Calculated properties

zircon ScVO4, tellurium substitutional on vanadium, 1 in 8
functional: PBEsol
net spin magnetic moment per cell: 1 μB
largest on-site spin moment: 0.154 μB

La3Pd2Ge4 (C2/m)
functional: PET-MAD-S 1.6 (machine-learned potential)
θD^el: 252.6 K

Co2ZnGe (P4/mmm), (110) surface, 8.0 Å film
functional: v2-sregTM
density of states within about 0.2 eV of the Fermi energy: 0.791 states/eV per atom

GaAlAsSb (P3m1), neutral gallium vacancy defect, 36-atom cell, from the pure elements
functional: PBEsol
defect formation enthalpy ΔHf: 2.56 eV

Sc4RuIr3 (I4/mmm), neutral scandium vacancy defect, 32-atom cell, from the pure elements
functional: r²SCAN+D3(BJ)-ATM+SOC
remark: doubtful: it includes the strain energy of another functional's geometry
defect formation enthalpy ΔHf: 5.51 eV

TiFe3C (Pm-3m), niobium substitutional on titanium, 1 in 8
functional: HSE06
ΔE_sub: 0.93 eV

Ba3AsPS8 (P3m1)
functional: SG4
strong-absorption onset (α = 10 μm⁻¹): 3.067 eV
reflectance R at λ = 589 nm: 21.16 %
RI at 589 nm: 2.699
Im(ñ) at 589 nm: 0.096
RI at 193 nm: 2.206
Im(ñ) at 193 nm: 1.817

Hf3Zr3TiN7 (I4mm)
functional: optB88-vdW
remark: doubtful: it includes the strain energy of another functional's geometry
ΔEf: -2.02 eV per atom

Zr3VTe8 (R-3m), sheet, 2 layers
functional: r²SCAN+D3(BJ)
energy of cleavage: 0.37 J/m²

InSbS (C2/m), sheet, 2 layers
functional: r²SCAN+D3(BJ)
theoretical electronic band gap: 1.81 eV

Mg2GaBiN4 (Pmc21)
functional: HSE06
CBM effective mass: 0.16 m_0

In2Al2As3Sb (P3m1), Se substituting for Sb, 1 in 4
functional: r2SCAN
cell length a: 4.231 Å
lattice parameter c: 13.99 Å
avg. dopant–NN distance (4 neighbors): 2.657 Å
relative variation of the volume per atom: -0.479 %

TaTiV2Si2 (P4mm)
functional: HSE06
theoretical electronic band gap: 0.00 eV

YMnPdSi2 (I-4m2), (100) facet, 8.0 Å film
functional: r2SCAN
density of states within about 0.2 eV of the Fermi energy: 0.395 states/eV per atom
spin polarisation of the electronic states near the Fermi level: 37.74 %
largest on-site spin moment: 3.883 μB

MgZr, thin (001)-oriented layer, about 10 Å thick ({100} on the underlying cubic axes), with Ag for the outermost Mg
functional: PBEsol
remark: doubtful
density of states within about 0.2 eV of the Fermi energy: 0.443 states/eV per atom

YLuO3 (R-3)
functional: PBEsol
ΔEf: -3.59 eV per atom

CsCl-type RhGa, (110) facet, 4.2 Å film
functional: GAM
remark: doubtful: it includes the strain energy of another functional's geometry
E_surf: 1.66 J/m²

PtAl4Si (R-3m), (10-10) facet, 4.9 Å film
functional: r2SCAN
work function Φ: 4.20 eV

MgCo (Fd-3m), neutral nitrogen interstitial, 24-atom cell
functional: PBEsol+DMFT
maximum long-time d-shell magnetic moment in the paramagnetic phase: 0.716 μB
instantaneous d-shell moment (maximum over sites): 1.531 μB

TiMnS4 (P2/m), 2D sheet, 2 layers
functional: r²SCAN+rVV10
largest on-site spin moment: 3.043 μB
density of states within about 0.2 eV of the Fermi energy: 0.078 states/eV per atom
spin polarisation of the electronic states near the Fermi level: 67.00 %

Sr6Sn2O (P21/c), neutral strontium vacancy defect (site 3 of 3), 36-atom cell
functional: PBEsol
remark: doubtful: the run may have ended in a false, metastable or unconverged electronic or spin state
net spin magnetic moment per cell: 0.000 μB
largest on-site spin moment: 0.030 μB

VPt3S4Se4, indium substitutional on platinum (next to 3 S and 3 Se) in a sheet, 1 in 9
functional: BLYP
net spin magnetic moment per cell: 2.013 μB
largest on-site spin moment: 0.919 μB

MgO2 (Pa-3)
functional: SevenNet-l3i5 (machine-learned potential)
atomic volume: 9.8 A^3/atom

MgYRh (Pnma), silver substitutional on magnesium, 1 in 8
functional: HSE06
ΔE_sub: 0.29 eV